First-principles data

r2SCAN+rVV10 run on AsTeSe4 [C2/m] finished: imaginary part of the dielectric constant due to interband transitions at 0.5 eV = 3.9, imaginary part of the dielectric constant due to interband transitions at 0.75 eV = 1.9, imaginary part of the dielectric constant due to interband transitions at 1 eV = 6.1, imaginary part of the dielectric constant due to interband transitions at 1.25 eV = 4.8, imaginary part of the dielectric constant due to interband transitions at 1.5 eV = 2.8, imaginary part of the dielectric constant due to interband transitions at 2 eV = 11